Simulation summary

Within HSE06+D3(BJ), a sheet of zirconium(IV) telluride (ZrTe2) (R-3m, no. 166) (1-layer) is found to have a work function φ of 4.9 eV. Zr incorporated on the Ti sublattice (site 2 of 2) in Al5MoTi2 (P4/mmm, no. 123) (1/8 substitution) was studied in PBEsol, where its ΔE_sub equals 0.1 eV. Within HSEsol+SOC, a (100) film of Sr4Sb2N (slab thickness of about 10 Å, indexed in the ordered cell, Sb atoms nearest the surface replaced with Bi) is found to have a work function φ of 3.5 eV. Within PBEsol, ErH3O3 (P63/m, no. 176) (remark: not the ground state) is found to have a magnetic moment per atom of 0.4 μ_B/atom. KRhTe2 (P-3m1) was studied in LDA, where its electron effective mass equals 0.24 m_0. Within r²SCAN+SOC, a neutral Y vacancy defect (11-fold site) in ZnY6Te2 (P-62m, no. 189) (periodic cell with 27 atoms) is found to have an electronic density of states near the Fermi level (within about 0.4 eV) of 1.015 states/eV per atom. yttrium vanadate (YVO4) (I41/amd, no. 141) was studied in GW (G0W0 from r²SCAN), where its calculated largest energy gap near the Fermi level equals 5.331 eV and its calculated energy gap between occupied and unoccupied states equals 5.331 eV. When it is measured, the band gap is 3.8 eV. Within PBEsol, ordered Hg0.5Zn0.5Se (I-42d, no. 122) is found to have a formation energy from the elements of -0.4 eV atom⁻¹. Within rMS-RPBEl, a neutral Se vacancy defect (site 2 of 3) in WSe6ICl6 (P-1, no. 2) (28 atoms per supercell, pure elements as reference) (remark: doubtful: it includes the strain energy of another functional's geometry) is found to have a defect formation enthalpy ΔHf of -0.2 eV. Tl5LaTe4 (C2/m, no. 12) was studied in r2SCAN, where its direction-averaged hole mass mh (harmonic mean) equals 0.494 m_0. Within r2SCAN, WAl2O6 (P-31m, no. 162) is found to have a formation energy from the elements of -2.9 eV atom⁻¹. Within TM, a neutral Sc antisite on the Co site in Al8Co4Sc (I4/mmm, no. 139) (periodic cell with 26 atoms) is found to have an electronic density of states near the Fermi level (within about 0.4 eV) of 0.547 states/eV per atom. A (101) slab of manganese aluminum (MnAl) (P4/mmm, no. 123) (12.8 Å thin film) was studied in mBEEF, where its magnetic moment per atom equals 1.4 μ_B/atom. Within PBEsol, a sheet of WNbTe4 is found to have a work function φ of 5.0 eV. Within rVV10, P incorporated on the Se sublattice in CoSeBr (P-1, no. 2) (1/12 substitution) is found to have a calculated largest energy gap near the Fermi level of 0.413 eV and a calculated energy gap between occupied and unoccupied states of 0.413 eV. Within rVV10, Zr3SeTe5 (P3m1, no. 156) is found to have a cell length a of 3.984 Å and a unit-cell parameter c of 19.95 Å. Within r2SCAN, Ta2RuCoSi2 (R-3m) is found to have a formation energy from the elements of -0.1 eV atom⁻¹. A neutral Al vacancy defect (site 1 of 3) in Al3Ga3InN7 (R3m, no. 160) (periodic cell with 42 atoms) was studied in r2SCAN, where its mean radial displacement of the defect's first coordination shell (positive outward) equals 0.286 Å and its largest displacement magnitude among host-lattice atoms equals 0.328 Å. The (110) surface of ScZrPtPd (F-43m) (4.6 Å film) was studied in HSE06 (remark: doubtful: it includes the strain energy of another functional's geometry), where its surface formation energy equals 1.3 J/m^2. Within r2SCAN, Al2GaInS6 (R3, no. 146) is found to have a cell length a of 6.202 Å and a unit-cell parameter c of 16.74 Å. As incorporated on the O sublattice (4-fold site) in magnesium metasilicate perovskite (1/24 substitution) was studied in PBEsol+D3(BJ), where its net μ_spin per cell equals 1 Bohr magnetons and its largest local magnetic moment (spin contribution) equals 0.539 Bohr magnetons. Within PBEsol, a neutral Ti interstitial in TiNb2WC2 (Pm) (24-atom cell) is found to have an electronic density of states near the Fermi level (within about 0.4 eV) of 0.489 states/eV per atom. The (001) surface of KGaSe2 (C2/c) (16.1 Å film) was studied in HISS, where its calculated bandgap equals 3.8 eV. Within PBEsol, a (001) slab of manganese(II) hexafluorotitanate (MnTiF6) (Fm-3m, no. 225) (15.8 Å thin film) is found to have an ionisation energy of 6.3 eV.